Calculated properties

formula; symmetry; system; theory; average volume per atom [Å³ per atom]
tetragonal SnGeTe2; P4/mmm, tetragonal; (001) in-plane biaxial strain of +2%; PET-OMat-S (machine-learned potential); 31.2
Co3NiSi4; R3; +1% biaxial strain in the (11-20) plane; PET-OMAD-S (machine-learned potential); 10.8
In5AlP6; P-4m2; at 6 GPa; PET-OMAD-S (machine-learned potential); 22.7
B20 CoSi; P213; -; DFT-r2SCAN; 10.5